With HSE06 on r2SCAN geometries, we obtain for an O atom (bonded to 3 In and 1 Zn; 3.09 Å from the defect) at an O vacancy (charge +2; the missing O was bonded to 3 In; nearest metals In at 1.9 Å, In at 2.2 Å, In at 2.5 Å, In at 3.0 Å and In at 3.2 Å) in amorphous indium zinc oxide with an atomic In:Zn ratio of 2:1 (remark: such values missed their lab check; a learned potential made the glass; the sign means little, as η is near 1) a quadrupole coupling C_Q of ¹⁷O of 3.41 MHz.
Calculations on an O atom (bonded to 4 In at 2.10 to 2.27 Å) in amorphous indium gallium oxide with an atomic In:Ga ratio of 3:1 (defect-free, quenched sample 8) with HSE06 on r2SCAN geometries (remark: such values missed their lab check; a learned potential made the glass) yield a quadrupole coupling C_Q of ¹⁷O of 2.20 MHz.